Calculations on Hf3YN4 (R-3m) with r²SCAN yield a formation energy of -1.92 eV per atom.